{"formula": "ordered GaTe0.25Se0.5S0.25", "sg": "P3m1, #156", "xc": "PBE+D3(BJ)", "remark": "doubtful", "theoretical density [g/cm^3]": 4.969}
{"formula": "Ga7BP8", "sg": "Pm", "xc": "r2SCAN meta-GGA", "theoretical density [g/cm^3]": 4.081, "mean nearest-neighbor separation [Å]": 2.237, "cell length a [Å]": 6.199, "b-axis length [Å]": 7.533, "lattice parameter c [Å]": 6.506, "angle between the a and c axes of the conventional cell [°]": 90.02}